Simulation summary

r2SCAN predicts that SbO2 (space group C2) has a net moment of 0.0 μB/atom.